HSE06 gives ordered Sc3Sn0.5Ge0.5S2 (C2/m) (under uniaxial strain of +2% in the [010] direction) a calculated band-gap energy of 0.00 eV.
evGW0@r2SCAN gives Mo3S5Se (R3) (at the lattice parameters of Sn3S5Se) a calculated band-gap energy of 1.02 eV.
LAK gives Pt4Rh (I4/m) a calculated band-gap energy of 0.00 eV.
LDA gives C10H14O4Pt (P-1) (under an applied pressure of 3 GPa) a calculated band-gap energy of 1.91 eV.
HSE06 predicts that Bi2O2Se (I4/mmm) (under uniaxial strain of -1.5% in the [100] direction) has a calculated band-gap energy of 1.10 eV.
PBEsol gives PbVO2 (R-3m) a calculated band-gap energy of 0.00 eV.
HSE12s predicts that AuSbAs (P213) (under an applied pressure of 1 GPa) has a calculated band-gap energy of 0.00 eV.
evGW0@PBEsol predicts that MgRb2IBr3 (Immm) has a calculated band-gap energy of 5.78 eV.
HSE06 gives Fe3U2Ge (P63/mmc) a calculated band-gap energy of 0.00 eV.
evGW0@PBEsol gives WTl6O12 (R-3) a calculated band-gap energy of 0.70 eV.
r2SCAN+rVV10 gives MnPb2Te4 (R-3m) a calculated band-gap energy of 0.00 eV.
evGW0@PBEsol gives ordered SrCaMg0.5Cd0.5P2 (Cm) (under uniaxial strain of -1% in the [100] direction) a calculated band-gap energy of 2.06 eV.